Computed values

Formula  Space group  Case  Theory  Remark  Result
ruthenium aluminide (RuAl)  Pm-3m, cubic  aluminum atoms randomly occupying ruthenium lattice sites, Ru-site fraction 24%, overall site fraction 11.8/100, no phonons, direction-averaged  LDA + Kubo-Greenwood on PBEsol geometries  not checked against measurements  residual resistivity 123 μΩ cm; residual resistivity per defect concentration 10 μΩ cm per % of sites
titanium trialuminide (Al3Ti)  I4/mmm, tetragonal  aluminum atoms randomly occupying titanium lattice sites, 6.2 point defects per 100 sites of the D0₂₂ lattice, corresponding to 25% of the titanium sites, atomic motion neglected, mean over crystal directions  LDA + Kubo-Greenwood on PBEsol geometries  not checked against measurements  residual resistivity 116 μΩ cm; residual resistivity per defect concentration 19 μΩ cm per % of sites
palladium silicide (Pd2Si)  P-62m, hexagonal  palladium atoms randomly occupying silicon lattice sites, Si-site fraction 37%, overall site fraction 12.2/100, no phonons, direction-averaged  LDA + Kubo-Greenwood on PBEsol geometries  not checked against measurements; part may come from the host's own distortion; the lattice partly rebuilt itself on relaxing; a cell changed shape, which a film might not allow  residual resistivity 80.5 μΩ cm; residual resistivity per defect concentration 6.6 μΩ cm per % of sites
tantalum carbide (TaC)  Fm-3m, cubic  chlorine atoms randomly occupying carbon lattice sites, C-site fraction 12%, overall site fraction 5.8/100, no phonons, direction-averaged  r2SCAN + Kubo-Greenwood on PBEsol geometries  not checked against measurements  residual resistivity 76.6 μΩ cm; residual resistivity per defect concentration 13 μΩ cm per % of sites
titanium (Ti)  P63/mmc, hexagonal  randomly distributed B interstitials, c = 6.2/100 per lattice site, no phonons, direction-averaged  LDA + Kubo-Greenwood on PBEsol geometries  not checked against measurements  residual resistivity 138 μΩ cm; residual resistivity per defect concentration 22 μΩ cm per % of sites
tungsten disilicide (WSi2)  I4/mmm, tetragonal  phosphorus atoms randomly occupying silicon lattice sites, Si-site fraction 5%, overall site fraction 3.2/100, no phonons, direction-averaged  LDA + Kubo-Greenwood on PBEsol geometries  not checked against measurements; over 15% unsure, as the sampled cells differ; the extrapolation to zero broadening is over 20% unsure; the host has few or slow carriers, so it may be off severalfold  residual resistivity 12.2 μΩ cm; residual resistivity per defect concentration 3.8 μΩ cm per % of sites
ditantalum nitride (Ta2N)  P-3m1, trigonal  silicon atoms randomly occupying tantalum lattice sites, Ta-site fraction 9%, overall site fraction 6.1/100, no phonons, direction-averaged  LDA + Kubo-Greenwood on PBEsol geometries  not checked against measurements; many defects may have changed form on relaxing; a cell changed shape, which a film might not allow  residual resistivity 64.9 μΩ cm; residual resistivity per defect concentration 11 μΩ cm per % of sites
Os2Al3  I4/mmm, tetragonal  randomly located osmium vacancy defects (V_Os), Os-site fraction 15%, overall site fraction 6.0/100, no phonons, direction-averaged  LDA + Kubo-Greenwood on PBEsol geometries  not checked against measurements; spin-orbit coupling, which is left out, would probably raise it  residual resistivity 155 μΩ cm; residual resistivity per defect concentration 26 μΩ cm per % of sites
titanium aluminide (TiAl)  P4/mmm, tetragonal  aluminum atoms randomly occupying titanium lattice sites, Ti-site fraction 24%, overall site fraction 11.8/100, no phonons, direction-averaged  r2SCAN + Kubo-Greenwood on PBEsol geometries  not checked against measurements  residual resistivity 108 μΩ cm; residual resistivity per defect concentration 9.2 μΩ cm per % of sites
lithium aluminide (LiAl)  Fd-3m, cubic  chemical (antisite) disorder, chemical long-range order 0.75 on a scale from 0 for random to 1 for ordered, stationary atoms, mean over directions  PBEsol + Kubo-Greenwood  not checked against measurements  residual resistivity 92.3 μΩ cm
Al5W  P6322, hexagonal  randomly located tungsten vacancy defects (V_W), W-site fraction 38%, overall site fraction 6.2/100, no phonons, direction-averaged  LDA + Kubo-Greenwood on PBEsol geometries  not checked against measurements  residual resistivity 127 μΩ cm; residual resistivity per defect concentration 20 μΩ cm per % of sites
RhAl  Pm-3m  randomly placed interstitial N atoms, 6.1 per 100 lattice sites, atoms at rest, averaged over directions  r2SCAN + Kubo-Greenwood on PBEsol geometries  not checked against measurements; a cell changed shape, which a film might not allow; not fully relaxed  residual resistivity 177 μΩ cm; residual resistivity per defect concentration 29 μΩ cm per % of sites